Calculated properties

Formula  Symmetry  Case  Theory  Remark  Result
gaseous W(C6H6)2  -  name: bis(benzene)tungsten  binary-encounter-Bethe (BEB) theory on G0W0 levels//ωB97X-D3(BJ)  not checked against measurements  total EI cross section (50 eV) 39.6 Å²; total EI cross section (70 eV) 40.4 Å²; total EI cross section (100 eV) 38.2 Å²; total EI cross section (200 eV) 29.4 Å²; total EI cross section (500 eV) 16.8 Å²; total EI cross section (1000 eV) 10.1 Å²
SiO2(101) (α-cristobalite, 4.9 single silanols/nm²)  -  band of the antisymmetric C-H stretch of CH3 bonded to N (the higher in wavenumber of 2 such; 3 modes per cell) at the reacting site after the step O-SiMe3* + ZrCp(NMe2)3 → O-Zr(C5H5)(NMe2)2* + SiMe3(NMe2) (earlier: SiMe3(NMe2) binds at O-H and loses NMe2 as HNMe2), computational cell 1.6 nm² in area  r2SCAN+rVV10  the product may have lower forms  ⟨d⟩ of the stretching bonds 1.093 Å; interatomic force constant along the bond axis, from the Cartesian Hessian 29.8 eV/Å²
the reaction AlHBr2* → AlHBr* + Br* on Al-terminated D023-ZrAl3(110)  -  -  optB88-vdW//rev-vdW-DF2  the same calculation in rev-vdW-DF2 missed its lab check  activation energy (E_a) relative to the adsorbed reactant state 0.23 eV; E_TS relative to the gas-phase reactant -2.05 eV
a layer of atomic F on the Ni/Si-terminated NiSi(010) surface  -  axes b < a < c, 10.4 F atoms/nm²  RPBE on rescaled rev-vdW-DF2 geometries  the same calculation in rev-vdW-DF2 missed its lab check on pure metals; metastable, as a structure with a displaced host atom lies lower  ⟨E_ads⟩ per F, reference HF(g) − ½ H2(g), negative if exothermic -0.97 eV
reaction Rh(CH2CHCH2)(CO)2* → Rh(CH2CCH2)(CO)2* + H* on Si-terminated MnP-type RhSi(011) (axes b < a < c) precovered with 12.6 Si per nm²  -  slab area 1.58 × 10⁻¹⁴ cm² per cell  rev-vdW-DF2  the barrier may be too high, as the path starts above the reactants' lowest state; the search may have missed a lower arrangement of the layer  C-H separation at the saddle point for the dissociating bond 1.67 Å; ν‡ (magnitude of the imaginary frequency, fixed slab) 621 cm^-1; net adsorbate charge at the transition state from Bader analysis -1.29 e; E_ZPE(TS) − E_ZPE(IS) -0.21 eV
acetylacetonate complex Ir(acac)(CO)2* splitting into Ir(acac)(CO)* and CO* on Ir(211) precovered to 5.5 H per nm²  -  1.82 nm² cell, acac: acetylacetonate  rev-vdW-DF2  -  Ir-C separation at the saddle point for the dissociating bond 2.23 Å; ν‡ (magnitude of the imaginary frequency, fixed slab) 75 cm^-1; net adsorbate charge at the transition state from Bader analysis -0.18 e; E_ZPE(TS) − E_ZPE(IS) -0.01 eV
the transition state of the gas-phase protolysis MoOCl4 + PH3 → MoO(PH2)Cl3 + HCl  -  singlet path  ωB97X-D3(BJ)  -  d(Mo–Cl) of the breaking bond 2.78 Å; Mayer bond order (MBO) of the Mo–Cl bond being broken 0.49; d(H–P) of the breaking bond 1.64 Å; Mayer bond order (MBO) of the H–P bond being broken 0.51; incipient Mo–P bond distance 2.51 Å; Mayer's bond order for the nascent molybdenum-phosphorus bond 0.86
an extra Ge atom in amorphous Cu50Ta50  -  relaxed from the largest voids, mean over sites  r2SCAN meta-GGA  a learned potential made the glass  Bader charge of Ge at the saddle point of the lowest-barrier hop -0.49 e; QTAIM atomic volume of Ge at the saddle point of the hop with the smallest migration barrier 16.1 Å^3; magnetic moment of Ge at the saddle point of the lowest-barrier hop 0 Bohr magnetons; distance between Ge and the closest neighboring atom at the saddle point of the lowest-barrier jump 2.27 Å
monoclinic ZrO2(-111) hydroxylated to 4.5 bridged OH groups/nm²  -  Cl atom (bonded to Si; accepting an H bond from O) of intact adsorbed Si(nPr)Cl3, surface coverage 0.75 nm⁻²  PBEsol ΔSCF on r2SCAN+rVV10 geometries  not checked against measurements; partly dissociated, with a bond stretched by over 18%; at best metastable, as a reacted form is lower; a bond of the surface opens  Cl 2p3/2 CLS vs. Cl bonded to Si in gas-phase Si(nPr)Cl3 -3.04 eV
elemental silicon (Si)  -  substitutional Au complexed with substitutional Bi, N↑ − N↓ equivalent to 3 μB at q = +1 and 2 μB at q = 0, higher-lying local minimum at q = 0  DD-r2SCAN  the spin is unsure  trap level E_t − E_v (+/0) 0.24 eV; trap depth E_c − E_t (+/0) 0.91 eV
(10-14) MgCl2 surface  -  reaction Mg(CNCH3)* + CNCH3(g) → Mg(CNCH3)2* at a top Mg atom (originally bonded to 5 Cl), periodic surface cell, 1.56 nm² in area  r2SCAN+rVV10  not checked against measurements; a state may be metastable  ligand uptake energy (negative = exothermic) -0.53 eV
Ag  Fm-3m  Ni on Ag's site, 108-site supercell  r2SCAN meta-GGA  -  local magnetic moment on Ni 0.00 Bohr magnetons